According to PBEsol, B5P2As2Sb (R3m) (remark: without LO-TO splitting) has a highest phonon wavenumber at q = 0 (without LO–TO splitting) of 794 1/cm.

According to r2SCAN, Rb$_{2}$NbSeI$_{2}$Br$_{3}$ (Fmm2) (remark: without LO-TO splitting) has a highest phonon wavenumber at q = 0 (without LO–TO splitting) of 344 1/cm.

At the CHGNet 0.3.0 (machine-learned potential) level, NiCuSb2 (P-3m1) (-2% biaxial strain in the (11-20) plane) (remark: without LO-TO splitting) shows a highest phonon wavenumber at q = 0 (without LO–TO splitting) of 176 1/cm.

At the PBEsol level, WFe$_{3}$Si$_{2}$ (P4/mmm) ([100] axis strained uniaxially by +0.75%) (remark: without LO-TO splitting) shows a highest phonon wavenumber at q = 0 (without LO–TO splitting) of 452 1/cm.

At the r2SCAN level, LuScTa$_{2}$O$_{8}$ (C2) (lattice parameters set to YLuTa$_{2}$O$_{8}$ values) (remark: without LO-TO splitting) shows a highest phonon wavenumber at q = 0 (without LO–TO splitting) of 792 1/cm.

At the HSE06 level, MoNi$_{3}$Al$_{2}$ (P4/mmm) (remark: without LO-TO splitting) shows a highest phonon wavenumber at q = 0 (without LO–TO splitting) of 330 1/cm.

According to HSE06, MoPt$_{2}$ (Immm) (under biaxial strain of -0.8% in the (100) plane) (remark: without LO-TO splitting) has a highest phonon wavenumber at q = 0 (without LO–TO splitting) of 195 1/cm.

At the PET-OMat-S (machine-learned potential) level, Al$_{2}$STe$_{2}$ (Imm2) (remark: without LO-TO splitting) shows a highest phonon wavenumber at q = 0 (without LO–TO splitting) of 456 1/cm.